Computed values

crystal	symmetry	functional	remark	result
orthorhombic strontium platinum oxide SrPtO₃	#74	GW (G₀W₀@r²SCAN)	-	computed electronic band gap 1.03 eV
orthorhombic Pb₂SnSSe₂	#44	DFT-PBEsol	doubtful: it relaxed to a cell whose proportions differ from the given one's by over 8%	average volume per atom 26.7 A^3/atom